Nb4N3 (I4/mmm), dissolved Re, rich limits set by the pure elements or spontaneous vacancies, ignoring other compounds | PBEsol on r²SCAN geometries (remark: the same calculation in r2SCAN missed its lab check) | equilibrium activation energy for diffusion by the Nb vacancy mechanism, relative to its most stable site (Nb-rich limit) 5.67 eV | equilibrium activation energy for diffusion by the Nb vacancy mechanism, relative to its most stable site (N-rich limit) 3.63 eV
trigonal Nb$_2$N (P$\bar{3}$1m), Li in solid solution, rich limits from the elemental reference phases or the onset of spontaneous vacancy formation, neglecting secondary compound phases | optB86b-vdW on r²SCAN geometries (remark: the same calculation in r2SCAN missed its lab check) | equilibrium activation energy for diffusion by the Nb vacancy mechanism, relative to its most stable site (Nb-rich limit) 5.82 eV | equilibrium activation energy for diffusion by the Nb vacancy mechanism, relative to its most stable site (N-rich limit) 4.24 eV
hexagonal NbN (P$\bar{6}$m2), Cr in solid solution, rich limits from the elemental reference phases or the onset of spontaneous vacancy formation, neglecting secondary compound phases | PBEsol on r²SCAN geometries (remark: the same calculation in r2SCAN missed its lab check) | equilibrium activation energy for diffusion by the Nb vacancy mechanism, relative to its most stable site (Nb-rich limit) 6.67 eV | equilibrium activation energy for diffusion by the Nb vacancy mechanism, relative to its most stable site (N-rich limit) 4.01 eV